Computed values

vdW-DF-cx gives C15 Mo2Hf (remark: doubtful: the average over energy may be far from the value at the Fermi level itself, and can even change the other way) a density of states within about 0.2 eV of the Fermi level of 0.531 states/eV per atom.

PET-OMat-S (machine-learned potential) predicts that Sn2Mn2Ca (space group I4/mmm, No. 139) (remark: not the ground state; doubtful: it relaxed to a cell whose proportions differ from the given one's by over 8%; without LO-TO splitting) has a highest zone-center phonon of 203 cm⁻¹.

PBEsol predicts that Cu2Cd4S5O (space group C2/m, No. 12) (pressure: 10 GPa) has a longest distance from S to its first shell of neighbours of 2.242 Å and a change in volume of -9.854 %.

r2SCAN gives AlGa6BN4As4 (space group P1, No. 1) ((001) biaxial strain, ε = +1.5%) a theoretical band gap of 0.00 eV.

PBEsol gives Heusler SnNi2Nb a density of states within about 0.2 eV of the Fermi level of 0.591 states/eV per atom, a mean Fermi velocity of 3.977 10⁵ m/s, a shear modulus (Hill average) of 42.60 GPa, a Young's modulus (Hill average) of 119.0 GPa, an elastic constant C11 of 212.3 GPa and an elastic constant C12 of 181.9 GPa.

r2SCAN predicts that Ni2CoHf3Si3 (space group P3m1, No. 156) (remark: doubtful: the average over energy may be far from the value at the Fermi level itself, and can even change the other way) has a density of states within about 0.2 eV of the Fermi level of 0.521 states/eV per atom.

SevenNet-0 (machine-learned potential) gives AgRhF6 (space group R-3, No. 148) (remark: doubtful: it relaxed to a cell whose proportions differ from the given one's by over 8%; without LO-TO splitting) a highest zone-center phonon of 546 cm⁻¹.

SOGGA11 predicts that BiWTi2Zr4 (space group Amm2, No. 38) has a density of states within about 0.2 eV of the Fermi level of 0.879 states/eV per atom.

r2SCAN+rVV10 gives NbSi2O6 (space group P-31m, No. 162) (-0.75% axial strain in the [0001] direction) a density of states within about 0.2 eV of the Fermi level of 0.616 states/eV per atom.

WC gives TiPb2O4 (space group I4/mmm, No. 139) (at the lattice parameters of Ca2TiO4) a theoretical smallest direct gap of 0.991 eV.

r2SCAN predicts that Ga5Cu2Ti (space group I4/mmm, No. 139) ((001) biaxial strain, ε = +1%) has a strain normal to the (001) plane of -1.161 %.

HSE06+BSE predicts that CsHBr2 (space group I4/mcm, No. 140) (+1.5% [110]/[001] shear strain) has a binding energy of the lowest direct exciton of 0.842 eV and a refractive index at 589 nm with excitons of 1.853.